compound  space group  theory  remark  binding energy Eb of the lowest singlet exciton (G₀W₀ bands) [eV]
In2GeSe  I-42d  the Wannier-Mott model (on r2SCAN's masses and permittivity)  by the Wannier-Mott model  0.001
MgIn2GeN4  I-42m  the Wannier-Mott model (on r2SCAN's masses and permittivity)  by the Wannier-Mott model  0.037